Hf(NMe2)4 adsorbed on bare RuO2(110), coverage 0.85 per nm², intact by rev-vdW-DF2 (remark: partly dissociated, with a bond stretched by over 18%; at best metastable, as a reacted form is lower in r2SCAN+rVV10) → shortest bond from adsorbate Hf to surface Ru 2.70 Å
cubic elemental rhodium (Rh) (Fm-3m), Zr substituting for Rh at an intrinsic stacking fault (ISF) on (111) by RPBE on r2SCAN geometries (remark: not checked against measurements) → segregation energy (on the site nearest the fault plane, negative if bound) -0.184 eV
surface step TiCl* + H* → Ti* + HCl* over Al-terminated Al3Ti(110) by rev-vdW-DF2 → Ti-Cl distance in the transition state (breaking bond) 4.08 Å, Cl-H distance in the transition state (forming bond) 1.33 Å, magnitude of the transition state's imaginary frequency (rigid slab) 22 cm-1, net Bader charge on the adsorbate in the transition state 0.41 e, zero-point correction to the forward barrier -0.02 eV
gaseous NiCl2(NH3)⁻, doublet, anion of: amminedichloronickel by ωB97X-D3(BJ) → Hirshfeld charge on the Ni atom -0.11 e, Hirshfeld charge on each Cl atom -0.52 e, Hirshfeld charge on the ammine ligand 0.15 e, Hirshfeld spin population on the Ni atom 0.94, lowest Hirshfeld spin population on one Cl atom 0.01, highest Hirshfeld spin population on one Cl atom 0.02
wurtzite Al0.67Sc0.33N with Zn on 2.08% of the cation sites and Hf on 2.08% of the cation sites, stress-free, one quasi-random Al30Sc16HfZnN48 cell, single domain by r2SCAN+rVV10 (remark: not checked against measurements) → elastic constant C11 306 GPa, elastic constant C12 152 GPa, elastic constant C13 134 GPa, elastic constant C33 202 GPa, elastic constant C44 101 GPa
bare Cu(111), ordered monolayer of the thiol C11H25NS (R-SH → RS* + ½ H2, R = 11-aminoundecyl) by r2SCAN+rVV10 on rev-vdW-DF2 geometries (remark: this kind of calculation missed its lab check; without the metal adatoms that real thiolates bind) → packing density with the lowest energy per molecule (out of 3.64, 4.55 and 5.21) 3.64 molecules/nm²
interstitial O at the metastable form of the coincidence interface of Al-terminated θ-CuAl2(001) with Ta-terminated WC-type TaN(0001), one solute atom per 1.08 nm², matched at 3:15 surface cells, rotated by 15°, TaN strained by 0.1% and -3.7% by RPBE (remark: not checked against measurements; an idealized interface, with no sites tried inside the TaN; the clean interface may be only metastable) → segregation energy from an interstitial site in bulk CuAl2 (negative if bound) (most stable site) -0.60 eV
gas-phase electron-impact dissociative ionization e + CrOCl2 → CrOCl⁺ + Cl + 2e by B2GP-PLYP-D3(BJ)//ωB97X-D3(BJ) (remark: not checked against measurements; spin-contaminated; a ground state's spin is unsure) → thermochemical threshold energy at 0 K 13.14 eV
gaseous MoO2Cl(NMe2)⁺, doublet, cation of: chloro(dimethylamido)dioxomolybdenum by ωB97X-D3(BJ) → Hirshfeld charge on the Mo atom 0.99 e, Hirshfeld charge on each O atom -0.25 e, Hirshfeld charge on the Cl atom -0.06 e, Hirshfeld charge on the dimethylamido ligand 0.56 e, Hirshfeld spin population on the Mo atom -0.01, Hirshfeld spin population on each O atom 0.02
the gas-phase abstraction Rh(EtCp)(chd) + H → Rh(cyclo[C(CHCH3)CHCHCHCH])(chd) + H2, chd: 1,3-cyclohexadiene by transition-state theory with Eckart tunneling on r2SCAN-D4//ωB97X-D3(BJ) (remark: not checked against measurements) → log10 of the rate constant in cm³ molecule⁻¹ s⁻¹ (100 °C, high-pressure limit) -8.9, log10 of the rate constant in cm³ molecule⁻¹ s⁻¹ (200 °C, high-pressure limit) -9.1, log10 of the rate constant in cm³ molecule⁻¹ s⁻¹ (300 °C, high-pressure limit) -9.2, log10 of the rate constant in cm³ molecule⁻¹ s⁻¹ (400 °C, high-pressure limit) -9.3
clean Si(001)-2×1, strained by +3.0% in its plane, reaction Al (adatom) + Si (top layer) → Al (top layer) + Si (adatom) (an adatom's exchange into the top layer), 2.51 nm² cell by r2SCAN+rVV10 (remark: not checked against measurements; a bare dimer is flat rather than buckled in some state; its electronic state is in doubt; on this stretched face a flat dimer may be lower) → reaction energy 0.06 eV
W (110), bare, reaction HfCl4 → HfCl3* + Cl* at a full inhibitor layer of 1,2,4-triazole (bound by triazole → C2H3N3*; 2.7 per nm²), 1.48 nm² slab cell, gas phase at 10 Pa by transition-state theory on optB88-vdW//r2SCAN+rVV10 (remark: not checked against measurements; the product can fall back, so it assumes a further step that takes 1 s; with estimated vibrations) → log10 of the net rate per site in s⁻¹, ignoring competing reactions (150 °C) 3.7, log10 of the net rate per site in s⁻¹, ignoring competing reactions (250 °C) 3.1, log10 of the net rate per site in s⁻¹, ignoring competing reactions (350 °C) 1.8
amorphous Ga-Zn oxide (Ga:Zn = 1:2), O atom (bonded to 1 Ga and 2 Zn at 1.85 to 1.94 Å), defect-free, quenched sample 1 by r²SCAN (remark: such values missed their lab check; a learned potential made the glass) → quadrupole coupling C_Q of ¹⁷O 4.95 MHz, field-gradient asymmetry η 0.50
low-density non-crystalline InGaZnO4 (mass density 4.75 g/cm³), O atom (neighbours Zn at 1.90 Å (which has 4 O), Zn at 1.91 Å (3 O), In at 2.03 Å (6 O); 2.78 Å from the defect) at interstitial H (charge -1; as H on metal; nearest metals Zn at 1.7 Å, In at 1.9 Å, In at 3.4 Å, Zn at 3.5 Å and Ga at 3.5 Å) by r²SCAN (remark: such values missed their lab check; a learned potential made the glass; usually not the lowest form at this charge; includes a lasting rearrangement of the glass) → quadrupole coupling C_Q of ¹⁷O 4.93 MHz, field-gradient asymmetry η 0.05
reaction NH3* + F* → NH2* + HF* on the Al/Rh-terminated RhAl(110) surface by optB88-vdW//rev-vdW-DF2 (remark: the same calculation in rev-vdW-DF2 missed its lab check; a lower minimum lies just before the saddle) → activation barrier from the separately adsorbed reactants 1.10 eV
reduced-density amorphous SiO2, one CO2 molecule, at one cell's bottleneck, in a ring of 9 Si and 9 O atoms, centred 2.81 Å from the nearest atom of the undisturbed glass, closest contact O to O 2.72 Å, at the transition state by r2SCAN+rVV10 (remark: the glass is a bond-switching model) → harmonic wavenumber of the guest with the glass held still (highest mode) 2410 cm-1, harmonic wavenumber of the guest with the glass held still (2nd highest mode) 1350 cm-1, harmonic wavenumber of the guest with the glass held still (3rd highest mode) 640 cm-1, harmonic wavenumber of the guest with the glass held still (4th highest mode) 640 cm-1, harmonic wavenumber of the guest with the glass held still (5th highest mode) 200 cm-1, harmonic wavenumber of the guest with the glass held still (6th highest mode) 90 cm-1
the reaction HCHO* → HCO* + H* on Ru/Si-terminated CsCl-type RuSi(110) by rev-vdW-DF2 (remark: not checked against measurements) → reaction energy (each species adsorbed separately) 0.10 eV
diamond cubic Si (Fd-3m), Se on Si's site next to a vacancy of Si, charge +1, spin 1/2, about Cs symmetry, nucleus: Si with 4 Si at 2.35 to 2.36 Å, 5.92 Å from the atom with the most spin, mean of 2 alike by PBEsol on HSE06 geometries → net spin on the atom (in its Voronoi cell) 0.017 electrons
bare bixbyite In2O3(111), top In atom (originally bonded to 5 O) carrying 3 Cl and 1 N2H4 (the surface has 3 H on its O atoms), 1.78 nm² cell by r2SCAN+rVV10 (remark: a state may be metastable) → Bader charge of the In atom 1.77 e, total Bader charge of the ligands -1.81 e, outward displacement of the In atom 2.46 Å, length of the In atom's shortest bond to the surface 2.01 Å, number of the In atom's remaining bonds to the surface 1
oxygen vacancy near the a-HfO2/a-InGaZn4O7 interface, 2.0 Å into the amorphous InGaZn4O7 from interface 2, total charge +1, reaction: H in the O vacancy → the vacancy + H on a nearby anion by HSE06 (remark: one path at one site in one model; may include a change elsewhere in the stack; not checked against measurements) → forward barrier 1.93 eV, reverse barrier 1.64 eV, reaction energy (final less initial state) 0.28 eV
gas-phase dissociative electron attachment e⁻ + Hguan → CH3CHNC(N(CH3)2)NHCH(CH3)2⁻ + CH3, parent molecule: N,N'-diisopropyl-N'',N''-dimethylguanidine by r2SCAN-D4//ωB97X-D3(BJ) (remark: not checked against measurements) → thermochemical threshold energy at 0 K 2.87 eV
unsupported 8-cation-layer ZrO2 (100) slab cleaved from the tetragonal P42/nmc phase, hkl in the 3.6 × 3.6 × 5.2 Å cell setting, O → 2 Cl substitution at a coverage of 1 per 37 Å² on each surface by LDA on r2SCAN+rVV10 geometries (remark: not checked against measurements; rough, as the bare film leaves this phase) → energy change from the bare film (per O replaced by 2 Cl, taking up HCl and giving off H2O, negative if favorable) -2.035 eV
Ir(111), with a quarter layer of O in fcc hollows (2×2), C atom (in C3H9Si; bonded to 3 H and Si; one of 3 alike) of reacted SiMe3Cl (split into C3H9Si (on O) and Cl (on Ir)), coverage 0.98 per nm² by RPBE ΔSCF on r2SCAN+rVV10 geometries (remark: not checked against measurements; other products may be lower) → core-level C 1s binding-energy shift (relative to C bonded to 3 H and Si in gaseous SiMe3Cl, after adding the adsorbate-free surface's work function) -1.15 eV
SiCl* → Cl* + Si* on Si-terminated IrSi(011) (b < a < c setting) by harmonic transition-state theory on rev-vdW-DF2 (remark: this method missed its lab check on barriers; the saddle is mainly another motion than the bond's breaking) → log10 of the forward rate constant in s⁻¹ (200 °C) 8.2, log10 of the forward rate constant in s⁻¹ (300 °C) 9.0, log10 of the forward rate constant in s⁻¹ (400 °C) 9.5, log10 of the backward rate constant in s⁻¹ (300 °C, per site at unit coverages) 7.0